ωB97M-V/SMD//B3LYP-D4 run on solution-phase reaction CH3C(O)OOH + SiF3(SiF3) → CH3COOH + SiF3(OSiF3) (solvent: water), 1 mol dm⁻³ in pure water, undissociated forms, no explicit solvent (remark: checked against only a few measurements) finished: ΔG at 25 °C = -585.9 kJ mol⁻¹, electronic reaction energy ΔE = -593.3 kJ mol⁻¹
LAK on r2SCAN geometries run on SiGe (F-43m) with Mg replacing 3.12% of the Ge atoms (7.3×10²⁰ cm⁻³), ordered alloy phase, periodic dopants in the neutral charge state, undoped r2SCAN lattice vectors, spin-orbit effects omitted (remark: not checked against measurements; its carriers are neither clearly free nor bound; the valence band edge is ill-defined) finished: change in energy with doping of the lowest level split from the top of the valence band, for minority spin = -0.454 eV, spectral weight of the lowest minority-spin level formed by the splitting of the top of the valence band = 34 %, shift of the second-lowest minority-spin VBM-derived level upon doping = 0.405 eV, spectral weight of the second-lowest minority-spin level derived from the valence-band edge = 63 %
DFT-r2SCAN run on Ca segregated at the Σ3 (111)[1-10] symmetric tilt grain boundary in fcc Cu, substitutional for Cu in the GB plane, 0.66 nm² per solute (remark: this method missed its lab check) finished: segregation energy from substitutional solution in bulk copper (negative when the solute is bound) = 0.05 eV
LAK on r2SCAN geometries run on a-GaZnO (Ga:Zn = 1:5), O atom (bonded to 1 Ga and 3 Zn; to 3 Zn without the defect; 2.90 Å from the defect) at interstitial H (charge -1; as H on metal; nearest metals Zn at 1.7 Å, Zn at 1.8 Å, Zn at 2.9 Å, Zn at 3.0 Å and Ga at 3.1 Å) (remark: such values missed their lab check; a learned potential made the glass; usually not the lowest form at this charge) finished: ¹⁷O QCC (C_Q) = -1.56 MHz
DFT-r2SCAN run on Re_Ta in a-Ta40W35Si25, average over sites (remark: not checked against measurements; a learned potential made the glass; only 2 sites gave a value) finished: E_sub with μ_Re and μ_Ta set to the bulk elements = 0.37 eV
r2SCAN molecular dynamics run on boron nitride, B recoil, hexagonal BN structure, bonded to 3 N, 192-atom cell at 0 K, at r2SCAN+rVV10's lattice, kicked about 3° off [0001], 88° from pointing at a bonded neighbour, on a line that passes 0.2 Å from the N atom 3.2 Å ahead (remark: not checked against measurements; from the kinematics of one head-on collision with a free atom) finished: lowest Xe ion impact energy that can deliver the threshold recoil for any residual damage = 133 eV, electron beam energy threshold for any lasting displacement damage = 159 keV
harmonic transition-state theory on RPBE//rev-vdW-DF2 run on reaction Rh(C2H4)2(Cp)* + O* → Rh(C2H4)2* + cyclo[CH(O)CHCHCHCH]* on Rh(100) (remark: an adsorbate's ring lies on the surface, and has nearly left its metal; the saddle is only one stage's, and another may be higher; DFT didn't follow the whole path) finished: 200 °C forward rate constant per site at unit coverages, log10(k/s⁻¹) = -3.8, 300 °C forward rate constant per site at unit coverages, log10(k/s⁻¹) = -1.2, 400 °C forward rate constant per site at unit coverages, log10(k/s⁻¹) = 0.7
r2SCAN+rVV10//rev-vdW-DF2 run on reaction N2H4* → 2 NH2* on Ru(0001) precovered with 1.3 dmpd per nm², 1.59 nm² cell, dmpd: 2,4-dimethylpentadienyl (remark: not checked against measurements) finished: reaction energy with each species adsorbed separately = -1.88 eV
optB88-vdW//rev-vdW-DF2 run on reaction step from WF6* and Si(CH3)3* to WF5* and SiF(CH3)3* on the W(110) facet (remark: this method puts whole depositions too far uphill; an adsorbed state has a lower form, perhaps behind a barrier) finished: reaction energy with each species adsorbed separately = -1.57 eV
PW6B95-D3(BJ)//ωB97X-D3(BJ) run on gas-phase ligand exchange Rh(MeCp)(chd) + Al(CH3)3 → Rh(CH3)(chd) + Al(MeCp)(CH3)2, chd: 1,3-cyclohexadiene (remark: not checked against measurements) finished: relative enthalpy ΔH of the singlet TS in step 1 of 2 at 298 K (separated reactants as zero) = 49.1 kJ mol⁻¹
HISS run on Ga-site W near the a-HfO2/a-InGa3Zn2O8 interface, at a depth of 0.9 Å in amorphous InGa3Zn2O8 from interface 2, 4-fold coordinated by O (remark: one site in one model; a charge may be bound only by the small cell) finished: effective correlation energy U for defect charge q = 0 = 1.27 eV
rev-vdW-DF2 run on Os3(CO)10ClH as a crystalline solid, 2 formula units per primitive cell of the P-1 molecular crystal (remark: this method missed its lab check on differences between like compounds; probably too high, as the crystal has no thermal expansion or disorder) finished: sublimation entropy ΔS_sub at 298 K and 1 bar = 250 J/(mol K)
DD-PBE0 on HSE06 geometries run on magnesium monoxide, gold incorporated on the magnesium sublattice, charge +1, spin 1, about Oh symmetry, nucleus: Mg with 6 O at 2.07 to 2.14 Å, 3.02 Å from the atom with the most spin, mean of 12 alike finished: ²⁵Mg quadrupolar coupling constant CQ = 1.74 MHz, site spin magnetisation (Voronoi-cell integration) = -0.004 electrons
harmonic transition-state theory on optB88-vdW//rev-vdW-DF2 run on the reaction CH3CH2OH* → CH2CH2OH* + H* on Mo(110) precovered with 1.8 CH2CHCHCH2 per nm², 1.12 nm² cell (remark: the same calculation in rev-vdW-DF2 missed its lab check on clean surfaces' barriers; the layer has a lower arrangement that the search missed) finished: 200 °C forward rate constant, log10(k/s⁻¹) = 4.7, 300 °C forward rate constant, log10(k/s⁻¹) = 6.1, 400 °C forward rate constant, log10(k/s⁻¹) = 7.1, common logarithm of the rate constant of the back reaction in s⁻¹ per site, at 300 °C and unit coverages = 2.2
PBEsol on HSE06 geometries run on hafnium(IV) silicate (space group I4_1/amd, No. 141), titanium incorporated on the hafnium sublattice adjacent to a hafnium vacancy, charge -1, spin 1/2, about C1 symmetry, nucleus: O with 1 Si at 1.58 Å and 1 Hf at 2.00 Å, 2.9 Å from the atom with the most spin (remark: this charge is never the stable one) finished: ¹⁷O isotropic hyperfine coupling constant = -4.17 MHz, A_dip(¹⁷O) (A∥ = A_iso + 2A_dip) = -12.9 MHz, electric quadrupole interaction constant eQV_zz/h of O-17 = -3.13 MHz, site spin magnetisation (Voronoi-cell integration) = 0.082 electrons
DFT-r2SCAN run on amorphous In-Ga oxide (In:Ga = 1:2), O atom (bonded to 2 In and 1 Ga; 2.76 Å from the defect) at an O vacancy (charge 0; the missing O was bonded to 1 In and 2 Ga; nearest metals Ga at 1.7 Å, In at 1.8 Å, Ga at 2.4 Å, Ga at 3.4 Å and Ga at 3.4 Å) (remark: not checked against measurements; a learned potential made the glass; it may ionize in a larger cell; with the core hole its sign may differ) finished: initial-state O 1s core-level shift (CLS) from the mean O binding energy in the defect-free film = -0.71 eV, initial-state O 1s core-level binding energy shift relative to the same atom in the defect-free structure = -0.20 eV